tetragonal AuCu2GaSe4 (I-42m, #121) by r2SCAN meta-GGA => nearest neighbours (Cu–Se) 2.38 Å, nearest neighbours (Ga–Se) 2.42 Å, nearest neighbours (Au–Se) 2.55 Å
trigonal Al4Ce3Si6 (P-3m1, #164) by r2SCAN meta-GGA => resistivity times mean free path along worst axis 130 ×10⁻¹⁶ Ω m², spin polarisation of current -36 %
trigonal Au3Rh2Zn4 (P-3m1, #164) by r2SCAN meta-GGA => states at the Fermi level per eV per atom of its element (Rh 4d) 0.39, states at the Fermi level per eV per atom of its element (Au 5d) 0.053, states at the Fermi level per eV per atom of its element (Zn 3d) 0.008
Cr3SBr4Cl3 (P3m1) by r2SCAN+U+rVV10 => net magnetic moment 0.82 μB/atom
Sr2RhAg (Amm2) by r2SCAN meta-GGA => volume 28.1 Å³/atom
Cu2SbAs (Amm2) by HSE06 hybrid DFT => calculated band gap 0.00 eV
monoclinic Cu2Ga3Hf2 (C2/m, #12) by r2SCAN meta-GGA => permittivity at 633 nm (ε1) 3.2, permittivity at 633 nm (ε2) 20
monoclinic Cl2I4K2Ti (C2/m, #12) by r2SCAN+SOC => valence spin splitting 0.00 meV, valence spin splitting coefficient α 0.00 eV Å, conduction spin splitting 0.00 meV, conduction spin splitting coefficient α 0.00 eV Å
monoclinic Dy2Mo3O10(SeO3)2·H2O (P2_1/m, #11) by r2SCAN shifted to the HSE06 gap => refractive index at long wavelengths 2.07, electronic permittivity 4.29, refractive index at 589 nm 2.14, birefringence at long wavelengths 0.122, birefringence at 589 nm 0.142, onset of direct absorption at 1 per μm 3.50 eV
orthorhombic AuIn4Sr (Cmcm, #63) by r2SCAN meta-GGA => formation energy -0.47 eV/atom
orthorhombic CoGaLa2 (Cmcm, #63) by r2SCAN meta-GGA => mean Bader charge (La) 1.05 e, mean Bader charge (Co) -0.97 e, mean Bader charge (Ga) -1.12 e
orthorhombic Ni2SbSn (Pmmn, #59) by r2SCAN meta-GGA => nearest neighbours (Ni–Ni) 2.51 Å, nearest neighbours (Ni–Sb) 2.57 Å, nearest neighbours (Ni–Sn) 2.62 Å